1. amorphous mixed oxide of indium, gallium and zinc in the atomic proportions 3:1:1, In atom (bonded to 5 O and 1 H; to 5 O without the defect; 2.20 Å from the defect) at interstitial H (charge -1; as H on metal; nearest metals In at 1.9 Å, In at 2.2 Å, Ga at 2.8 Å, Zn at 2.9 Å and In at 2.9 Å): LAK on r²SCAN geometries (remark: such values missed their lab check, which had only other elements; a learned potential made the glass; usually not the lowest form at this charge) ¹¹⁵In quadrupolar coupling constant C_Q -248 MHz